[LAK on r²SCAN geometries] Ge-site-doped SiGe (F-43m) with 3.7×10²⁰ Mg atoms per cm³ (1.56% of that sublattice), ordered alloy, periodic array of neutral dopants, at the undoped r2SCAN lattice, no spin-orbit coupling (remark: not checked against measurements; its carriers are neither clearly free nor bound): CBM shift upon doping, with host-core alignment = 0.034 eV, spectral weight retained by the conduction band edge = 98 %, Mg character of the CBM = 0.2 %, energy of the minority-spin conduction band edge relative to the majority-spin edge = 0.009 eV
[LAK on r²SCAN+rVV10 geometries] 2H-MoS2 (P63/mmc) with Sn on 4.17% of the Mo sites (7.7×10²⁰ cm⁻³), bulk layered crystal, periodic array of neutral dopants, at the undoped r2SCAN+rVV10 lattice, site symmetry mm2, no spin-orbit coupling (remark: not checked against measurements; another form is close in energy, and other methods may prefer it): CBM shift upon doping, with host-core alignment = -0.008 eV, spectral weight retained by the conduction band edge = 83 %, Sn character of the CBM = 0.9 %, energy of the minority-spin conduction band edge relative to the majority-spin edge = 0.094 eV
[TASK on r²SCAN+rVV10 geometries] hexagonal 2H-WS2 (P63/mmc) with S sites 2.08% occupied by C (7.7×10²⁰ dopants/cm³), bulk layered crystal, periodic array of neutral dopants, at the undoped r2SCAN+rVV10 lattice, no spin-orbit coupling (remark: not checked against measurements): CBM shift upon doping, with host-core alignment = 0.072 eV, spectral weight retained by the conduction band edge = 91 %, C character of the CBM = 0.4 %
[TASK on r²SCAN geometries] crystalline silicon (Fd-3m) with 3.9×10²⁰ cm⁻³ of cadmium impurities occupying 0.781% of the lattice sites, periodic array of neutral dopants, at the undoped r2SCAN lattice, no spin-orbit coupling (remark: not checked against measurements; its carriers are neither clearly free nor bound): CBM shift upon doping, with host-core alignment = 0.036 eV, spectral weight retained by the conduction band edge = 98 %, Cd character of the CBM = 0.6 %, energy of the minority-spin conduction band edge relative to the majority-spin edge = 0.010 eV
[TASK on r²SCAN geometries] 4H-SiC (P63mc) with Mg on 1.56% of the Si sites (7.6×10²⁰ cm⁻³), periodic array of neutral dopants, site beside 4 C (quasi-cubic), at the undoped r2SCAN lattice, site symmetry 3m, no spin-orbit coupling (remark: not checked against measurements; another form is close in energy, and other methods may prefer it): CBM shift upon doping, with host-core alignment = 0.042 eV, spectral weight retained by the conduction band edge = 99 %, Mg character of the CBM = 0.2 %, energy of the minority-spin conduction band edge relative to the majority-spin edge = 0.003 eV
[HSE06 on r²SCAN geometries] SiGe:V (F-43m, [V] = 1.5×10²¹ cm⁻³, 6.25% of the Si sublattice), ordered alloy, periodic array of neutral dopants, at the undoped r2SCAN lattice, no spin-orbit coupling (remark: not checked against measurements; its carriers are neither clearly free nor bound): CBM shift upon doping, with host-core alignment = 0.046 eV, spectral weight retained by the conduction band edge = 66 %, V character of the CBM = 17 %
[TASK on r²SCAN geometries] 4H-SiC (space group P6₃mc) in which Be replaces 2.78% of the C atoms (1.3×10²¹ cm⁻³), periodic array of neutral dopants, site beside 4 Si (quasi-cubic), at the undoped r2SCAN lattice, site symmetry 3m, no spin-orbit coupling (remark: not checked against measurements; another form is close in energy, and other methods may prefer it): CBM shift upon doping, with host-core alignment = 0.135 eV, spectral weight retained by the conduction band edge = 94 %, Be character of the CBM = 1.0 %, energy of the minority-spin conduction band edge relative to the majority-spin edge = 0.061 eV